{"formula": "Sr2ZnAsSb", "sg": "P21/m", "xc": "hybrid DFT (HSE06)", "ω_max(Γ) of the simulation cell [cm-1]": 261.0}
{"formula": "ScInNb2S8", "sg": "P2, #3", "xc": "DFT-PBEsol", "remark": "doubtful: differences from other cells or methods may come from unequal k-meshes, smearings or other settings", "ω_max(Γ) of the simulation cell [cm-1]": 389.5}
{"formula": "Ag3NO3S", "sg": "R3c", "xc": "hybrid DFT (HSE06)", "ω_max(Γ) of the simulation cell [cm-1]": 1073}
{"formula": "K2MgBr2I2", "sg": "I4/mmm, #139", "xc": "hybrid DFT (HSE06)", "ω_max(Γ) of the simulation cell [cm-1]": 196.3}
{"formula": "PtPdCo2Ni2", "sg": "Imm2", "xc": "PET-OMat-S (machine-learned potential)", "ω_max(Γ) of the simulation cell [cm-1]": 375.7}
{"formula": "SiGe3", "sg": "Imm2, #44", "xc": "Tersoff (force field)", "ω_max(Γ) of the simulation cell [cm-1]": 428.8, "mixing enthalpy (reference states: Si and Ge, both in space group P63/mmc) [meV atom⁻¹]": 5.359}
{"formula": "HfPtS3Se", "sg": "P3m1", "xc": "PET-OMAD-S+D3(BJ) (machine-learned potential)", "ω_max(Γ) of the simulation cell [cm-1]": 333.5}
{"formula": "Cd5ZnO6", "sg": "P-4m2, #115", "xc": "hybrid DFT (HSE06)", "ω_max(Γ) of the simulation cell [cm-1]": 591.0}
{"formula": "LaYNb2O8", "sg": "I-4, #82", "xc": "SevenNet-0 (machine-learned potential)", "ω_max(Γ) of the simulation cell [cm-1]": 768.8}
{"formula": "PdNi2", "sg": "Fmmm, #69", "xc": "EAM (force field)", "ω_max(Γ) of the simulation cell [cm-1]": 273.1}
{"formula": "Sr2Ru", "sg": "Fm-3m, #225", "xc": "hybrid DFT (HSE06)", "ω_max(Γ) of the simulation cell [cm-1]": 150.4}
{"formula": "Na5InO4", "sg": "C2/m", "xc": "DFT (r2SCAN)", "ω_max(Γ) of the simulation cell [cm-1]": 524.8}
{"formula": "Ca2SnGeCl8", "sg": "P-1, #2", "xc": "r2SCAN+rVV10", "ω_max(Γ) of the simulation cell [cm-1]": 270.8}
{"formula": "B2 TiRu", "xc": "DFT-PBEsol", "ω_max(Γ) of the simulation cell [cm-1]": 296.2, "νH": 0.288, "aggregate compressional wave velocity VP [km s⁻¹]": 6.662, "S-wave velocity of the polycrystalline material [km s⁻¹]": 3.637, "elastic Debye temperature θD [K]": 499.6}
{"formula": "BeCdZnS3", "sg": "Cm", "xc": "DFT-PBEsol", "ω_max(Γ) of the simulation cell [cm-1]": 591.6}
{"formula": "SrZnNCl", "sg": "Cm, #8", "xc": "DFT-PBEsol", "ω_max(Γ) of the simulation cell [cm-1]": 471.8}